Simulation summary

- ScRhSnAl₄ in P4/mmm, no. 123, fixed ScRhGaAl₄ cell: DFT (r2SCAN) average DOS within approximately ±0.2 eV of the Fermi level 0.275 states/eV per atom, isotropic shear modulus μ (Hill approximation) 66.15 GPa, isotropic Young's modulus in the Voigt–Reuss–Hill (VRH) scheme 170.8 GPa, second-order elastic constant C11 249.4 GPa, second-order elastic constant C12 71.01 GPa, second-order elastic constant C13 84.02 GPa
- Zr₂Mn in I4/mmm, no. 139: hybrid DFT (HSE06) average DOS within approximately ±0.2 eV of the Fermi level 0.841 states/eV per atom, Fermi velocity averaged over the Fermi surface 3.926 10⁵ m/s
- Au2GaPb2 in Cmc21: DFT (r2SCAN) B_0 52 GPa
- Sr2ScNbO6 in P4/mbm: DFT (PBEsol) electron effective mass m* 0.45 m0
- Y₄LuP₅ in I4/m, no. 87, +3% (001) biaxial strain: DFT (PBEsol) average DOS within approximately ±0.2 eV of the Fermi level 0.112 states/eV per atom, E_strained − E_unstrained 26.36 meV atom⁻¹, direction-averaged in-plane stress σ_ip (positive for tension) 6.083 GPa
- Pb₃CdSe₄ in P4/mmm, no. 123, -1% (100) biaxial strain: hybrid DFT (HSE06) calculated minimum direct energy gap 0.701 eV
- Ti₄SnS₇Se₃ in P3m1, no. 156: vdW-DF-cx calculated energy gap 0.0 eV
- HgIn₄P₄S in R3m, no. 160: hybrid DFT (HSE06) (remark: doubtful: it includes the strain energy of another functional's geometry) heat of formation -0.3 eV atom⁻¹
- Ga₂AlP₃ in Cm, no. 8: DFT (PBEsol) harmonic mean of the directional hole effective masses 0.305 m0
- ScPb₂NbO₆ in Amm2, no. 38: DFT (PBEsol) (remark: doubtful) electron effective mass m* 1.01 m0
- Ga₄N₂PAs in Pmm2, no. 25: r2SCAN+D3(BJ) heat of formation 0.1 eV atom⁻¹
- C₁₀H₁₈ in P2₁/c, no. 14: TM (remark: doubtful) harmonic mean of the directional hole effective masses 3.086 m0
- hexagonal WSi2 in P6222, +1% uniaxial strain along [0001]: DFT (PBEsol) strong optical absorption onset E_onset at 10 μm⁻¹ 1.178 eV, reflectance at 589 nm 55.23 %, real part of the complex refractive index at 589 nm 5.201, extinction coefficient κ (λ = 589 nm) 2.832, real part of the complex refractive index at 193 nm 2.307, extinction coefficient κ (λ = 193 nm) 3.667 [experiment: unstrained WSi2 (C11b, I4/mmm): refractive index 3.793 (single crystal, at 400 nm, in the basal plane, reflectivity and ellipsometry)]
- KOsOBr₄ in C2/m, no. 12, -2.4% uniaxial deformation along [001]: rev-vdW-DF2 average DOS within approximately ±0.2 eV of the Fermi level 0.926 states/eV per atom
- C₂₆H₁₈Se₂ in P-1, no. 2, at 0.5 GPa: TASK (remark: doubtful) harmonic mean of the directional hole effective masses 3.646 m0
- C4H5N3O5 in P-1, +0.75% biaxial strain in the (001) plane: r2SCAN+D3(BJ) E_strained − E_unstrained 0.124 meV atom⁻¹, direction-averaged in-plane stress σ_ip (positive for tension) 0.294 GPa